First-principles data

MgY2Au (#123), (110) facet, t_film = 5.2 Å
functional: r²SCAN
mean nearest-neighbor separation: 2.962 Å
z_max − z_min of the slab's atomic positions: 2.563 Å
minimum nearest-neighbour distance: 2.878 Å